- rhombohedral PbZnCdGeO6 (R3, no. 146): MACE-MPA-0 (machine-learned potential) formation enthalpy -1.36 eV atom⁻¹